DFT results

When MgZnSe2 (R-3m) (uniaxially strained by -2.4% along [0001]) is calculated with PBEsol, the Hill shear modulus is 34.70 GPa, the Young's modulus (Voigt–Reuss–Hill average) is 90.49 GPa, the elastic stiffness c11 is 124.1 GPa, the elastic stiffness c12 is 56.04 GPa and the elastic stiffness c13 is 49.01 GPa. When InAl2N3 (I-4m2) is calculated with PBEsol, the Hill shear modulus is 87.91 GPa, the Young's modulus (Voigt–Reuss–Hill average) is 226.4 GPa, the elastic stiffness c11 is 330.0 GPa, the elastic stiffness c12 is 60.73 GPa and the elastic stiffness c13 is 145.9 GPa. We ran PET-MAD-S 1.6 (machine-learned potential) on La3Cd2Hg (P-3m1) and found that its Hill shear modulus is 12.18 GPa, its Young's modulus (Voigt–Reuss–Hill average) is 33.74 GPa, its highest Γ-point phonon frequency of the simulation cell is 102.4 cm^-1, its formation energy referenced to the Pm-3m phases of LaCd and LaHg is -4.756 meV atom⁻¹, its Poisson's ratio (Hill) is 0.385 and its speed of sound (longitudinal, polycrystalline) is 2.893 km s⁻¹. We ran PET-OMAD-S (machine-learned potential) on Ga3AlSb4 (R3m) and found that its Hill shear modulus is 27.01 GPa, its Young's modulus (Voigt–Reuss–Hill average) is 68.28 GPa, its elastic stiffness c11 is 89.49 GPa, its elastic stiffness c12 is 30.10 GPa, its elastic stiffness c13 is 24.63 GPa and its elastic stiffness c33 is 96.78 GPa.